crystal, case, theory, remark, IR intensity per cell from the dynamic dipole normal to the surface [km/mol]
Cl:Si(001)-2×1, "band of the antisymmetric Si-Cl stretch of Cl bonded to Si (2 modes per cell) at the reacting site after the step SiCl2(g) + Cl* → SiCl3* (at a surface Ge atom next to Ge), 2.4 nm² cell", rev-vdW-DF2, not checked against measurements; the product may have lower forms, 24
(101) surface of α-cristobalite SiO2 with 4.9 Q³ silanols/nm², "band of the symmetric Mo-Cl stretch of Cl bonded to Mo (one mode per cell) at the reacting site before the step O-MoCl4* + H2O + H2O → O-MoCl3(OH)* + HCl + H2O (earlier: MoCl5 binds at O-H and loses Cl as HCl), 1.6 nm² cell", GGA-PBEsol, not checked against measurements, 25